At the r²SCAN level, Fe2BiSbO8 (Immm) (remark: not the ground state; doubtful: the cell and its end members may not have kept one structure) shows an energy of mixing from FeBiO4 and FeSbO4 in the Cmmm structure of 4.424 meV/atom.